DFT results

Formula	Symmetry	Case	experiment	Method	Remark	Result
SiC	Cm, #8	-	-	LDA	-	N(E) within ~0.2 eV of E_F 0.214 states/eV per atom
CuBa2O2Cl	R-3m, #166	point defect Zn_Cu, 1 in every 4 substituted	-	PBEsol	-	unit-cell parameter a 4.242 angstrom; cell parameter along the c axis 28.17 angstrom; average distance from the dopant site to its 2 nearest neighbors 1.817 angstrom; relative change in volume per atom 0.671 %
ordered Mg0.25Zn0.75O	Pm-3m, #221	-	-	PBE	-	average volume per atom 10 Å^3/atom
ordered AgAsS1.5Te0.5Se	Cm, #8	-	-	r²SCAN	-	N(E) within ~0.4 eV of E_F 0.283 states/eV per atom
ordered Sc2Se0.5Te2.5	Cm, #8	two-dimensional (2D) nanosheet, 1L nanosheet	-	HSEsol	-	electron affinity 4.8 eV
ZB GaAs	-	-	formation enthalpy = -71 kJ/mol, or -0.368 eV/atom (298 K)	AM05	-	enthalpy of formation -0.3 eV/atom
PbGe11	P3m1, #156	point defect Vac_Ge× (site 3 of 11), 48-atom supercell	-	r²SCAN	doubtful	N(E) within ~0.4 eV of E_F 0.188 states/eV per atom
TiScB4	Immm, #71	-	-	PET-OMat-S (machine-learned potential)	-	bulk modulus B 208 GPa